DFT results

| Crystal | Symmetry | Case | Theory | Remark | Result |
|---|---|---|---|---|---|
| InAuNi₂ | P4/mmm | neutral In antisite on the Au site, 32-atom cell, from the pure elements | MACE-MPA-0 (machine-learned potential) | - | defect formation enthalpy ΔH_f 0.04 eV |
| Rb₂HOCl(010) surface | P2₁/m | 4.4 Å film | DFT (r2SCAN) | - | CBM depth below vacuum 0.93 eV |
| Cs4Cu3NiAs4 | P1 | - | PET-OMat-S (machine-learned potential) | - | transverse elastic wave velocity in the polycrystal 1.532 km/s; Debye temperature from elastic constants 160.4 K |
| NiPdCoFe(110) surface | P4mm | 5.4 Å film | DFT (r2SCAN) | - | calculated energy gap 0.00 eV |
| Bi₂SnAu₂(010) surface | P2₁/m | 4.3 Å film | r²SCAN+SOC | - | work function φ 4.21 eV |
| ZnCdMgTe₃(010) surface | Cm | 4.5 Å film | DFT (PBEsol) | - | specific surface energy 0.27 J m-2 |
| Ge9Si7 | Cm | In substituting for Ge (site 8 of 9), 1 in 18 | hybrid DFT (HSE06) | doubtful: it includes the strain energy of another functional's geometry | substitutional energy 1.13 eV |
| Ni₆Zr₃Hf | Cm | - | DFT (r2SCAN) | - | mass density 8.851 g cm⁻³; average nearest-neighbor distance 2.451 Å; lattice constant a 8.530 Å; b lattice parameter 4.940 Å; unit cell dimension c 7.163 Å; angle β between the conventional lattice vectors a and c 90.18 degrees |
| scheelite-type MoCaO₄ | - | Pb substitutional on Mo, 1 in 8 | DFT (r2SCAN) | doubtful: it includes the strain energy of another functional's geometry | substitutional energy 9.95 eV |
| Y₂MgTe₄(010) surface | C2/m | 10.6 Å film | hybrid DFT (HSE06) | - | calculated E_g^dir 2.115 eV |
| IrB2 | Pmmn | (001) surface, 8.0 Å film | hybrid DFT (HSE06) | - | density of states within about 0.2 eV of the Fermi energy 0.261 states/eV per atom |
| Mg2HfO4 | C2/m | (100) surface, 10.6 Å film | HISS+SOC | - | CBM depth below vacuum 1.57 eV |
| In₆Cu₇(10-11) surface | R-3m | 4.4 Å film | hybrid DFT (HSE06) | - | work function φ 4.18 eV |
| SnAl₃Nb₁₂ | Pmmm | neutral Nb antisite on the Al site (site 2 of 2), 32-atom cell | HSEsol | - | density of states within about 0.4 eV of the Fermi energy 0.818 states/eV per atom |
| AlFe₂Ti | Fm-3m | - | DFT (PBEsol) | - | volume per atom 11.9 A^3/atom |
| Ir8Pd | I4/mmm | - | DFT (r2SCAN) | - | density of states within about 0.2 eV of the Fermi energy 1.024 states/eV per atom |
| Ag₄Pd₃(100) surface | Immm | 5.6 Å film | DFT (r2SCAN) | - | average nearest-neighbor distance 2.768 Å; separation of the film's two opposite outermost atomic planes 4.295 Å; minimum interatomic distance 2.748 Å |
| In₄PAs₃(11-20) surface | R-3m | 9.9 Å film | MACE-MPA-0 (machine-learned potential) | - | specific surface energy 0.47 J m-2 |
| ZnAg₄Au₅ | P4/mmm | - | r²SCAN+SOC | - | calculated energy gap 0.00 eV |
| Hf4NbC2N3 | I4mm | (110) surface, 9.0 Å film | hybrid DFT (HSE06) | doubtful: it includes the strain energy of another functional's geometry | specific surface energy 1.57 J m-2 |
| AlBa₂Te₄ | P2₁/m | As substitutional on Te (site 1 of 3), 1 in 16 | hybrid DFT (HSE06) | doubtful | density of states within about 0.4 eV of the Fermi energy 0.110 states/eV per atom |
| KNaZnSe2 | C2/c | (001) surface, 8.1 Å film | DFT (r2SCAN) | - | CBM depth below vacuum 2.35 eV |
| VNb₂TaN₄ | P-6m2 | Cr substitutional on vanadium, 1 in 4 | r²SCAN+rVV10 | - | density of states within about 0.4 eV of the Fermi energy 0.152 states/eV per atom |
| Ti4Co7Ge6 | Im-3m | Sb substituting for Co (6-fold site), 1 in 14 | DFT (PBEsol) | doubtful: two programs disagree under PBEsol | total magnetic moment per cell 1.458 Bohr magnetons |